DFT results

Crystal & Case & Functional & Calculated minimum vertical band gap [eV] \\
\hline
PbO & sheet, +3% uniaxial strain in its plane, at right angles to a shortest lattice vector, other dimensions held & HSE06@PBE & 3.411 \\